{"compound": "TaTi", "space_group": "Pm-3m, cubic", "system": "(1+1) SL", "method": "N12-SX", "computed band gap [eV]": 0.00}
{"compound": "CoNiInSb", "space_group": "Pmn21, orthorhombic", "method": "LAK", "computed band gap [eV]": 0.00}
{"compound": "PtAuIn3", "space_group": "P2/m, monoclinic", "system": "(1+1) SL", "method": "HSE06", "computed band gap [eV]": 0.00}
{"compound": "Co2NiCuAl2In2", "space_group": "Pm, monoclinic", "system": "(2+2) SL", "method": "PBEsol", "computed band gap [eV]": 0.00}